Simulation summary

chalcopyrite As2CdSi | r²SCAN | energy of formation: -0.20 eV/atom; vs experiment: formation enthalpy -74.5 kJ/mol
NiO6Ti3 in No. 146 | GGA-PBEsol (remark: doubtful: it includes the strain energy of another functional's geometry) | energy of formation: -2.57 eV/atom
chalcopyrite AlCuS2 in No. 122 | GGA-PBEsol | energy of formation: -0.84 eV/atom
S7SeSn4 in No. 8 | PBE+D3(BJ) | energy of formation: -0.51 eV/atom